Simulation summary

Crystal & System & Functional & Remark & Result \\
\hline
gas-phase protolysis MoH2Cp2 + CH3OH → MoH(CH3O)Cp2 + H2 & - & r2SCAN-D4//ωB97X-D3(BJ) & the same calculation in ωB97M-V missed its lab check on activation energies & enthalpy of the singlet transition state relative to the separated reactants at 298 K 195.2 kJ/mol \\
gas-phase reaction Co(EtCp)2 + H2 → Co(EtCp)H + EtCpH & - & r2SCAN-D4//PBE0-D3(BJ) & not checked against measurements; the saddle lies below the separated products; a ground state's spin is unsure; the products need a change of spin; oxidative addition wasn't searched & ΔH‡ (298 K), one step, relative to separated reactants 131.6 kJ/mol \\
the gas-phase reaction ZnMe(OEt) → ZnMe(OH) + C2H4 & - & PBE0-D3(BJ) & not checked against measurements & ΔH^‡(298 K), single step 245.9 kJ/mol; activation entropy ΔS‡ at T = 298 K and p = 1 bar for a single step 0 J/(mol K) \\
gas-phase protolysis Rh(C2H4)2(acac) + HCOOH → Rh(C2H4)2(HCOO) + Hacac & Hacac: acetylacetone (enol), acac: acetylacetonate & ωB97M-V//ωB97X-D3(BJ) & this method missed its lab check on activation energies; the saddle lies below the separated products & enthalpy of the singlet transition state relative to the separated reactants at 298 K -7.5 kJ/mol \\
gas-phase reaction Zr(OMe)4 + HF → ZrF(OMe)3 + MeOH & - & CCSD(T)//PBE0-D3(BJ) & not checked against measurements; the reactants first form a complex; the barrier from the reactants' complex may be much higher & ΔH‡ (298 K), one step, relative to separated reactants -39.7 kJ/mol \\
silylation channel of the gas-phase Al(CH3)2Cl + SiH4 reaction leading to Al(SiH3)(CH3)Cl + CH4 & - & ωB97M-V//ωB97X-D3(BJ) & not checked against measurements & enthalpy of the singlet transition state relative to the separated reactants at 298 K 151.0 kJ/mol \\
gas-phase reaction TiCp2Me2 + H2 → TiCpHMe2 + CpH & - & ωB97M-V//PBE0-D3(BJ) & not checked against measurements & ΔH‡ (298 K), one step, relative to separated reactants 220.4 kJ/mol; Δ‡G (one step, 298 K, 1 bar, from separated reactants) 247 kJ/mol; Δ‡G (one step, 500 K, 1 bar, from separated reactants) 267 kJ/mol; Δ‡G (one step, 700 K, 1 bar, from separated reactants) 289 kJ/mol \\
gas-phase reaction TaH(OMe)4 → Ta(OMe)3 + MeOH & - & ωB97M-V//PBE0-D3(BJ) & not checked against measurements; the saddle lies below the separated products & ΔH^‡(298 K), single step 233.1 kJ/mol; ΔG‡ (298 K, 1 bar), one step 231 kJ/mol; ΔG‡ (500 K, 1 bar), one step 229 kJ/mol; ΔG‡ (700 K, 1 bar), one step 229 kJ/mol \\